Computed values

DFT (r2SCAN) predicts that La2Pt3Cu (space group Fmmm) has an absorption of a small sphere in water (400 to 700 nm) of 11 μm²/μm³ and an absorption of a small sphere in water (700 to 1350 nm) of 6.9 μm²/μm³.
DFT (r2SCAN) gives IrNi₆Zn₅ (space group Immm) an absorption of a small sphere in water (400 to 700 nm) of 19 μm²/μm³ and an absorption of a small sphere in water (700 to 1350 nm) of 3.3 μm²/μm³.
DFT (r2SCAN) predicts that Ru₂TiV (space group Fm3̄m) has an absorption of a small sphere in water (400 to 700 nm) of 6.2 μm²/μm³ and an absorption of a small sphere in water (700 to 1350 nm) of 3.1 μm²/μm³.
DFT (r2SCAN) gives Ir₂NbTa (space group P4/mmm) an absorption of a small sphere in water (400 to 700 nm) of 8.1 μm²/μm³ and an absorption of a small sphere in water (700 to 1350 nm) of 7.8 μm²/μm³.